First-principles data

Calculations on K2Li2ZrTe4 in C222 with rev-vdW-DF2 yield an electron band mass of 0.97 m_0.
Calculations on trigonal Cd1 Li1 Na1 O2 in P3m1 with PBEsol (remark: doubtful) yield a direction-averaged optical dielectric constant of 4.504 and an orientationally averaged refractive index in the long-wavelength limit of 2.122.
With PBEsol, we obtain for Zr4C2SSe in P-6m2 a ρ(300 K) of 14.1 μΩ·cm.
With r²SCAN+rVV10, we obtain for tetragonal Cd1 Pb6 Se7 in I4/mmm an average volume per atom of 28.2 Å3/atom.
Calculations on orthorhombic Co1 Ni4 Pd1 in Cmmm (+1.5% isotropic strain within the (001) plane) with PET-OMat-S (machine-learned potential) (remark: without LO-TO splitting) yield a top zone-centre optical mode of 257 cm-1.
With vdW-DF-cx, we obtain for monoclinic Br3 Cl1 Li2 Zn1 in Cm an electron band mass of 0.38 m_0.
Calculations on trigonal K1 Sc1 Te2 in P3̄m1 with B1WC yield a calculated direct band gap of 2.098 eV.
With HSE06, we obtain for monoclinic Mg2 Se3 Sn2 Te1 in Cm (-1% isotropic strain within the (100) plane) a calculated direct band gap of 1.088 eV.
With LDA, we obtain for rhombohedral Cu1 Hg1 S1 Te1 in R3m an average volume per atom of 23.1 Å3/atom.
With r2SCAN, we obtain for Zn2HfO4 in Imma (remark: without LO-TO splitting) a top zone-centre optical mode of 680 cm-1.
With PBEsol, we obtain for VTiCN in R3m (at 7.5 GPa) a lowest Γ-point phonon frequency excluding acoustic modes (imaginary reported as negative) of 211.9 cm-1.
With CAM-B3LYP, we obtain for Zn2Ge2P2SbAs in P1 a G_VRH of 50.37 GPa, a Young's modulus E in the Hill approximation of 122.8 GPa, a highest Γ-point phonon frequency of the simulation cell of 385.0 cm-1, an E_mix (ref. ZnGePAs and ZnGePSb, both Cc) of 11.96 meV/atom, an isotropic Poisson ratio (VRH) of 0.218 and a longitudinal wave velocity of the polycrystalline aggregate of 5.349 km/s.
Calculations on Cs2RbSbF6 in R3 with PBEsol yield a Debye temperature from elastic wave velocities of 154.3 K.
Calculations on tetragonal Pb2 Pd1 in I4/mcm with HSE06 yield a formation enthalpy of -0.31 eV per atom.
With rVV10, we obtain for triclinic Cl4 Ga1 Hg1 in P1̄ an average volume per atom of 27.0 Å3/atom.
With PBEsol, we obtain for monoclinic B3 Ni1 Pt2 in C2/m a DOS within ~0.4 eV of E_F of 0.270 states/eV per atom, a G_VRH of 73.53 GPa, a Young's modulus E in the Hill approximation of 198.4 GPa, a highest Γ-point phonon frequency of the simulation cell of 766.4 cm-1, an E_mix (ref. PtB and NiB, both R3̄m) of -6.635 meV/atom and an isotropic Poisson ratio (VRH) of 0.349.